Computed values

Compound, Symmetry, Functional, Formation energy [eV/atom]
orthorhombic rubidium lithium lanthanum telluride RbLiLa2Te4, Cmcm, r²SCAN+rVV10, -1.67